First-principles data

α-quartz SiO₂(0001) with 9.7 geminal OH groups per nm², etch step (*O)2SiF2 + HF(g) → (*O)SiF3 + *OH (HF breaking the Si-O back bond, with a neighbouring group of the surface as the proton's relay), 1.44 nm² cell | ωB97M-V//r²SCAN+rVV10 with a CCSD(T) cluster correction (remark: r2SCAN+rVV10 missed its lab check on barriers; a higher saddle may lie on the way; the saddle covers only a later part of the step) | activation barrier (from the adsorbed state): 1.37 eV
Ge(111), with one H on each top Ge atom, etch step (*Ge)SiCl3 + H2O(g) → *GeH + SiCl3(OH)(g) (H2O breaking the last Si-Ge back bond), 1.25 nm² cell | HSE06-D3(BJ)//r²SCAN+rVV10 with a ωB97M-V cluster correction (remark: r2SCAN+rVV10 missed its lab check on barriers) | activation barrier (from the adsorbed state): 1.77 eV | transition-state energy (relative to the separated reactants): 1.59 eV | reverse barrier (from the adsorbed products): 2.33 eV | overall barrier (largest rise from any state to a later one, desorption included): 1.77 eV